Computed values

Compound & Space group & Method & Result \\
\hline
Ag2InGaSe4 & I-4, tetragonal & revPBE+D3(BJ) & maximum phonon frequency at Γ (simulation cell) 238.9 cm-1 \\
NaCrF4 & P2/m & MACE-MPA-0+D3(BJ) (machine-learned potential) & maximum phonon frequency at Γ (simulation cell) 556.2 cm-1 \\
BaSrZrSnO6 & Pmmm & PBEsol & maximum phonon frequency at Γ (simulation cell) 778.9 cm-1 \\
Ag2AlF5 & P4/mmm, tetragonal & RPBE & maximum phonon frequency at Γ (simulation cell) 597.4 cm-1 \\
LaScO3 & R-3c, rhombohedral & PBEsol & maximum phonon frequency at Γ (simulation cell) 690.2 cm-1 \\
ZnCd2Sn3O6 & Cm & SevenNet-l3i5+D3(BJ) (machine-learned potential) & maximum phonon frequency at Γ (simulation cell) 524.4 cm-1; E_mix (ref. CdSnO2 and ZnSnO2, both Cm) 3.924 meV/atom \\
ZrSnSi2O8 & Cm, monoclinic & SevenNet-l3i5 (machine-learned potential) & maximum phonon frequency at Γ (simulation cell) 1108 cm-1 \\
Ge2ScBi3Se4Te4 & Pmm2 & MACE-MPA-0 (machine-learned potential) & maximum phonon frequency at Γ (simulation cell) 191.0 cm-1 \\